formula, symmetry, system, method, remark, result
interstitial H near the interface of pseudomorphic Al0.25Ga0.75As on GaAs(001), -, "7.0 Å into the GaAs from interface 2, bonded to 1 As + 1 Ga at charge +1, bonded to 1 Ga at charge -1, Fermi level at the VBM of GaAs, against H2 molecules", r²SCAN, one site in one model; not checked against measurements, formation energy of the +1 charge state 0.99 eV; formation energy of the 0 charge state 1.94 eV
zinc-blende GaAs, F-43m, "Si on As's site next to a vacancy of As, in its lowest form at each charge", DD-r2SCAN, the pair may not be bound, "(0/2-) transition level above the valence band 1.02 eV; pressure coefficient of the (0/-2) transition level relative to the valence band maximum -51 meV/GPa; shift per unit pressure of the (0/-2) trap depth measured from the conduction band edge, EC − ET 165 meV/GPa"
"diamond(100)-(2×1), with one H on each dimer atom, after replacing 4.0 H per nm² by Br", -, "removal of one surface atom as CBr2(g), simulation cell with a 1.01 nm² cross-section parallel to the surface", RPBE//r2SCAN+rVV10, not checked against measurements; an upper bound, "energy of removal at the most favourable site found, using surface ligands where any are needed 8.19 eV"
amorphous Ga-Zn-O with Ga:Zn = 5:1, -, "Ga atom (bonded to 4 O; 2.88 Å from the defect) at an O vacancy (charge +2; the missing O was bonded to 3 Ga; nearest metals Ga at 2.3 Å, Ga at 2.3 Å, Ga at 2.9 Å, Ga at 3.0 Å and Zn at 3.3 Å)", HSE06 on r2SCAN geometries, such values missed their lab check; a learned potential made the glass; includes a lasting rearrangement of the glass, NQCC C_Q for Ga-71 -15.0 MHz
dehydrated amorphous SiO2 surface exposing strained silicon atoms and bearing 1.4 free OH groups per square nanometer, -, "C atom (bonded to H, 2 C and Ru, and to Si of the surface) of intact adsorbed (benzene)(1,3-cyclohexadiene)ruthenium, areal coverage of 0.69 per square nanometer", PBEsol ΔSCF on r2SCAN+rVV10 geometries, "not checked against measurements; one small patch, and a learned potential made the glass; the surface is metastable, as it has a lower form", "core-level C 1s binding-energy shift (relative to C bonded to H, 2 C and Ru in gaseous Ru(C6H6)(chd), 1.43, 1.52 and 2.16 Å from its heavy neighbours) 1.84 eV"
amorphous In-Ga-O with In:Ga = 1:5, -, "O atom (bonded to 1 In and 2 Ga at 1.84 to 2.15 Å), quenched structure 6, no defects", HSE06 on r2SCAN geometries, such values missed their lab check; a learned potential made the glass, ¹⁷O quadrupolar coupling constant C_Q 5.93 MHz
hydroxylated m-HfO2(-111) with 2.3 terminal and 2.3 bridging OH groups per nm², -, "band of the antisymmetric Hf-O stretch of O bonded to three Hf and Ti (mixed with the Hf-O stretch of O bonded to Hf and Ti; Ti-O stretch of O bonded to three Hf and Ti; one mode per cell) at the reacting site after the step O-H* + TiCl4 → O-TiCl3* + HCl, cell covering 1.3 square nanometres", r2SCAN+rVV10, "not checked against measurements; the product may have lower forms; less sure, as it couples to atoms that were held", IR intensity per cell with the field normal to the surface 0.1 km/mol
β-Si3N4, -, "pair made of a Ge substitutional on Si and a Ge substitutional on Si (GeSi–GeSi), charge -1, spin 1/2, about C1 symmetry, nucleus: Si with 4 N at 1.70 to 1.75 Å, 3.15 Å from the atom with the most spin", HSE06, this charge is never the stable one; the isotropic part lacks core polarization, ²⁹Si A-tensor principal component of least magnitude -19.1 MHz; intermediate-magnitude principal value of the ²⁹Si hyperfine tensor -19.1 MHz; ²⁹Si HF tensor principal value Aii (largest in magnitude) -22.3 MHz